DFT results

According to PET-MAD-S 1.6+D3(BJ) (machine-learned potential), AgK2F3 in P-3m1, No. 164 has a bulk modulus of 47 GPa.
At the DFT-HSE06 level, CoNiCaC2 in I-4m2, No. 119 shows a bulk modulus of 131 GPa.
According to DFT-PBEsol, W5AlN6 in P3m1 has a bulk modulus of 296 GPa.
At the DFT-PBEsol level, Sc3Zn2In in P4/mmm shows a bulk modulus of 81 GPa.